{"compound": "CsCdAsSe₃", "space_group": "P2₁/c", "method": "r²SCAN+rVV10 shifted to the HSE06 gap", "onset of direct absorption at 1 per μm [eV]": 2.87, "calculated onset above band gap [eV]": 0.04, "onset of direct absorption at 10 per μm [eV]": 3.04, "direct absorption at 589 nm [per μm]": 0.00, "efficiency of an ideal solar cell 0.5 μm thick by direct absorption [%]": 6.2}
{"compound": "Rb3IO4", "space_group": "Imm2", "method": "r²SCAN shifted to the HSE06 gap", "onset of direct absorption at 1 per μm [eV]": 3.61, "calculated onset above band gap [eV]": 0.04, "onset of direct absorption at 10 per μm [eV]": 4.51, "direct absorption at 589 nm [per μm]": 0.00, "efficiency of an ideal solar cell 0.5 μm thick by direct absorption [%]": 0.8}
{"compound": "NaLiTeCl₆", "space_group": "P3̄1c", "method": "r²SCAN shifted to the HSE06 gap + spin-orbit coupling", "onset of direct absorption at 1 per μm [eV]": 3.66, "calculated onset above band gap [eV]": 0.07, "onset of direct absorption at 10 per μm [eV]": 3.66, "direct absorption at 589 nm [per μm]": 0.00, "efficiency of an ideal solar cell 0.5 μm thick by direct absorption [%]": 0.7}
{"compound": "LiSrIrF₆", "space_group": "P312", "method": "r²SCAN shifted to the HSE06 gap + spin-orbit coupling", "onset of direct absorption at 1 per μm [eV]": 5.27, "calculated onset above band gap [eV]": 0.85, "onset of direct absorption at 10 per μm [eV]": 8.92, "direct absorption at 589 nm [per μm]": 0.00, "efficiency of an ideal solar cell 0.5 μm thick by direct absorption [%]": 0.0}
{"compound": "C4H7N3O2S", "space_group": "P2/c", "method": "r²SCAN+rVV10 shifted to the HSE06 gap", "onset of direct absorption at 1 per μm [eV]": 4.19, "calculated onset above band gap [eV]": 0.00, "onset of direct absorption at 10 per μm [eV]": 4.23, "direct absorption at 589 nm [per μm]": 0.00, "efficiency of an ideal solar cell 0.5 μm thick by direct absorption [%]": 0.0}
{"compound": "NiFe₂(PO₄)₂", "space_group": "P2₁", "method": "r²SCAN+U shifted to the HSE06 gap", "onset of direct absorption at 1 per μm [eV]": 3.65, "calculated onset above band gap [eV]": 0.28, "onset of direct absorption at 10 per μm [eV]": 5.50, "direct absorption at 589 nm [per μm]": 0.00, "efficiency of an ideal solar cell 0.5 μm thick by direct absorption [%]": 0.6}
{"compound": "NaCr₂CmO₈", "space_group": "I4̄m2", "method": "r²SCAN shifted to the HSE06 gap", "onset of direct absorption at 1 per μm [eV]": 3.66, "calculated onset above band gap [eV]": 0.22, "onset of direct absorption at 10 per μm [eV]": 4.05, "direct absorption at 589 nm [per μm]": 0.00, "efficiency of an ideal solar cell 0.5 μm thick by direct absorption [%]": 0.9}
{"compound": "NaLiInF5", "space_group": "C2/c", "method": "r²SCAN shifted to the HSE06 gap", "onset of direct absorption at 1 per μm [eV]": 7.57, "calculated onset above band gap [eV]": 0.31, "onset of direct absorption at 10 per μm [eV]": 8.04, "direct absorption at 589 nm [per μm]": 0.00, "efficiency of an ideal solar cell 0.5 μm thick by direct absorption [%]": 0.0}